First-principles data

Task: estimate the r2SCAN+rVV10 result for a (1 3 1) slab of Al2 S6 Si1 Sr1 [C2/c] (terminated by S over Sr).
Answer: filled surface states above valence top 0.63 eV and tensile surface stress averaged over directions 0.2 N/m

Task: estimate the r2SCAN+U result for the (001) surface of Ba2CrO4 [P21/c] (ending in Ba over O, pattern: 2 of 2 that end so).
Answer: filled surface states above valence top 0.12 eV and tensile surface stress averaged over directions 0.5 N/m

Q: What does r²SCAN give for the (010) surface of RuSbAs [Pmn21] (ending in As over Ru)?
A: The filled surface states above valence top is 0.19 eV and the tensile surface stress averaged over directions is -0.4 N/m.

Q: What does r2SCAN+U give for a (1 1 0) slab of Fe3 O12 P3 Sr1 [Imma] (terminated by half a plane of Fe over O)?
A: The filled surface states above valence top is 0.24 eV and the tensile surface stress averaged over directions is 0.5 N/m.

Task: estimate the r²SCAN result for a (2 2 -1) slab of MgWO4 (magnesium tungsten oxide) [P2/c] (terminated by 0.5 O (out of MgWO4) over MgWO3.5 (out of MgWO4) and MgWO4).
Answer: filled surface states above valence top 0.19 eV and tensile surface stress averaged over directions 2.0 N/m

Task: estimate the r2SCAN+U result for a (1 1 1) slab of Mg1 O3 V1 [Cmcm] (terminated by O over O and MgV).
Answer: filled surface states above valence top 0.16 eV, empty surface states below conduction bottom 0.41 eV and tensile surface stress averaged over directions 1.2 N/m

Task: estimate the r2SCAN+rVV10 result for a (1 0 1) slab of Bi2 O2 Sr5 [P4/mmm] (terminated by half a plane of Bi over Sr).
Answer: filled surface states above valence top 0.11 eV, empty surface states below conduction bottom 0.15 eV and tensile surface stress averaged over directions 0.7 N/m

Task: estimate the r²SCAN result for a (21-34) slab of La6 O12 W1 [R-3] (terminated by 2 O over La6WO8).
Answer: filled surface states above valence top 0.54 eV and tensile surface stress averaged over directions 0.2 N/m

Task: estimate the r2SCAN+U result for a (10-12) slab of Co1 F6 Mg1 Sr1 [P-31c] (terminated by 2 F over 2 F and MgCo).
Answer: filled surface states above valence top 0.25 eV and tensile surface stress averaged over directions 0.7 N/m

Task: estimate the r²SCAN result for a (1 0 2) slab of As1 Nd1 O1 Zn1 [P4/nmm] (terminated by ZnO over As) (remark: 4f levels left out).
Answer: filled surface states above valence top 0.24 eV and tensile surface stress averaged over directions 1.4 N/m

Q: What does r²SCAN give for the (100) surface of monoclinic ScOF [P21/c] (ending in F over Sc)?
A: The filled surface states above valence top is 0.25 eV, the empty surface states below conduction bottom is 0.16 eV and the tensile surface stress averaged over directions is 0.7 N/m.

Q: What does r2SCAN+U give for a (1 1 0) slab of VO2 (vanadium dioxide) [P4/ncc] (terminated by 2 O over VO)?
A: The filled surface states above valence top is 0.29 eV and the tensile surface stress averaged over directions is 4.5 N/m.